Simulation summary

According to RPBE//r²SCAN+rVV10, the reaction Al* + 3 F* + Hacac(g) → Al vacancy + AlF2(acac)(g) + HF(g) at a top Al atom (originally bonded to 5 F) on (11-20) surface of α-AlF3 (1.39 nm² surface cell) (remark: r2SCAN+rVV10 missed its lab check on which materials etch) has an overall reaction energy per atom removed of 1.35 eV.